{"formula": "an O vacancy in amorphous Ga2O3", "case": "180-atom sample no. 6", "xc": "HISS + transition-state theory with r2SCAN prefactors", "remark": "a learned potential made the glass; not checked against measurements; corrected for the glass's own relaxation", "base-10 logarithm of the defect diffusivity in cm²/s at 100 °C in the +2 charge state": -28.5, "base-10 logarithm of the defect diffusivity in cm²/s at 200 °C in the +2 charge state": -22.6, "base-10 logarithm of the defect diffusivity in cm²/s at 300 °C in the +2 charge state": -18.8, "base-10 logarithm of the defect diffusivity in cm²/s at 400 °C in the +2 charge state": -16.2}